{"compound": "WCu", "space_group": "P4/mmm", "system": "neutral W vacancy, under -3% of biaxial strain in the (001) plane, 32-atom cell, W-rich", "method": "PBEsol", "defect formation enthalpy ΔH_f [eV]": 1.11}
{"compound": "SiGe", "space_group": "C2/c, No. 15", "system": "neutral Ge-site vacancy, in the germanium-rich limit, using a cell of 32 atoms", "method": "PBEsol", "defect formation enthalpy ΔH_f [eV]": 1.45}
{"compound": "Mn3PtNi2Sb3", "space_group": "P3m1, No. 156", "system": "neutral Sb-site vacancy (next to 6 Mn, 1 Ni and 3 Pt), 36-atom supercell, referenced to the pure elements", "method": "MACE-MPA-0 (machine-learned potential)", "defect formation enthalpy ΔH_f [eV]": 2.99}
{"compound": "B2 MnZn", "space_group": "Pm-3m, No. 221", "system": "neutral Mn-site vacancy, in the zinc-rich limit, using a cell of 32 atoms", "method": "PBE", "defect formation enthalpy ΔH_f [eV]": 0.50}
{"compound": "GeP3", "space_group": "R-3m, No. 166", "system": "neutral Ge-site vacancy, in the germanium-rich limit, using a cell of 32 atoms", "method": "PBEsol", "defect formation enthalpy ΔH_f [eV]": 1.29}
{"compound": "rock salt SnAs", "system": "neutral Sn-site vacancy, in the arsenic-rich limit, using a cell of 32 atoms", "method": "PET-OMat-S (machine-learned potential)", "defect formation enthalpy ΔH_f [eV]": 1.13}
{"compound": "TaNbC2", "space_group": "R-3m, No. 166", "system": "neutral Ta-site vacancy, 28-atom supercell, referenced to the pure elements", "method": "PBEsol", "defect formation enthalpy ΔH_f [eV]": 4.62}
{"compound": "NaLiNb2O6", "space_group": "R3, No. 146", "system": "neutral Na-site vacancy, 40-atom supercell, referenced to the pure elements", "method": "PBE", "defect formation enthalpy ΔH_f [eV]": 4.39}